| Formula | System | Functional | Remark | Magnitude of the vacuum-level step across the film [eV] |
|---|---|---|---|---|
| a free-standing (-111) film of 8 cation layers cut from monoclinic (P21/c) Hf0.5Zr0.5O2 | Hf and Zr in alternate planes, with 4 × (O replaced by 2 F) on each face per 44 Å² cell | r2SCAN+rVV10 | not checked against measurements | 0.01 |
| a free-standing (112) film of 8 cation layers cut from tetragonal (P42/nmc) HfO2 | indexed on a 3.6 × 3.6 × 5.2 Å cell, with 1 × (O added as a peroxide) on each face per 36 Å² cell | PBEsol on r2SCAN+rVV10 geometries | not checked against measurements | 0.00 |
| free-standing fluorite-type CeO2 (Fm-3m) nanosheet with (111) faces and 5 cation layers | with 5 HF taken up on each face per 51 Å² cell | LDA on r2SCAN+rVV10 geometries | not checked against measurements; some molecules are loosely bound and turn easily; sensitive to the arrangement of H | 0.00 |
| free-standing 6-cation-layer film of BCT-ZnO (P42/mnm) with (100) faces | indexed on a 5.5 × 5.5 × 3.3 Å cell, 2×1 cell, with 2 HF taken up on each face per 36 Å² cell | PBEsol on r2SCAN+rVV10 geometries | not checked against measurements; sensitive to the arrangement of H | 0.00 |